He–Br pair (neutral atoms, isolated), lowest potential curve found, separated-atom asymptote set to zero; scalar-relativistic PBE0 (remark: not checked against measurements); two-body interaction energy at 0.3 Å separation 594.9 eV; two-body interaction energy at 0.35 Å separation 420.9 eV; two-body interaction energy at 0.4 Å separation 310.0 eV; two-body interaction energy at 0.45 Å separation 233.6 eV; two-body interaction energy at 0.5 Å separation 177.7 eV; two-body interaction energy at 0.6 Å separation 104.1 eV
an isolated pair of neutral Mg and As atoms, lowest electronic state found, relative to the separate atoms; scalar-relativistic ωB97M-V (remark: not checked against measurements); two-body interaction energy at 1.1 Å separation 44.31 eV; two-body interaction energy at 1.2 Å separation 30.72 eV; two-body interaction energy at 1.3 Å separation 21.69 eV; two-body interaction energy at 1.4 Å separation 15.44 eV; two-body interaction energy at 1.5 Å separation 11.00 eV; two-body interaction energy at 1.6 Å separation 7.489 eV
single gas-phase pair of neutral Sb atoms, lowest potential curve found, separated-atom asymptote set to zero; scalar-relativistic ωB97M-V (remark: not checked against measurements); two-body interaction energy at 0.35 Å separation 9516.4 eV; two-body interaction energy at 0.4 Å separation 6653.1 eV; two-body interaction energy at 0.45 Å separation 4835.8 eV; two-body interaction energy at 0.5 Å separation 3589.6 eV; two-body interaction energy at 0.6 Å separation 2036.5 eV; two-body interaction energy at 0.7 Å separation 1194.3 eV
C–Se pair (neutral atoms, isolated), lowest potential curve found, separated-atom asymptote set to zero; scalar-relativistic ωB97M-V (remark: not checked against measurements); two-body interaction energy at 0.125 Å separation 9689.0 eV; two-body interaction energy at 0.15 Å separation 6980.1 eV; two-body interaction energy at 0.2 Å separation 3982.5 eV; two-body interaction energy at 0.25 Å separation 2520.1 eV; two-body interaction energy at 0.3 Å separation 1721.1 eV; two-body interaction energy at 0.35 Å separation 1203.8 eV
an isolated pair of neutral Be and Na atoms, lowest electronic state found, relative to the separate atoms; scalar-relativistic ωB97M-V (remark: not checked against measurements); two-body interaction energy at 1.2 Å separation 8.927 eV; two-body interaction energy at 1.3 Å separation 7.020 eV; two-body interaction energy at 1.4 Å separation 5.583 eV; two-body interaction energy at 1.5 Å separation 4.441 eV; two-body interaction energy at 1.6 Å separation 3.512 eV; two-body interaction energy at 1.8 Å separation 2.162 eV
an isolated pair of neutral Be and S atoms, lowest electronic state found, relative to the separate atoms; scalar-relativistic CCSD(T) (remark: not checked against measurements); two-body interaction energy at 1.4 Å separation -0.465 eV; two-body interaction energy at 1.5 Å separation -2.004 eV
F–W pair (neutral atoms, isolated), lowest potential curve found, separated-atom asymptote set to zero; scalar-relativistic CCSD(T) (remark: not checked against measurements; lacks spin-orbit coupling, which matters here); two-body interaction energy at 1.4 Å separation 1.409 eV; two-body interaction energy at 1.5 Å separation -1.882 eV; two-body interaction energy at 1.6 Å separation -3.808 eV
Sc–Tl pair (neutral atoms, isolated), lowest potential curve found, separated-atom asymptote set to zero; scalar-relativistic ωB97M-V (remark: not checked against measurements); two-body interaction energy at 0.7 Å separation 747.7 eV; two-body interaction energy at 0.8 Å separation 448.9 eV; two-body interaction energy at 0.9 Å separation 281.6 eV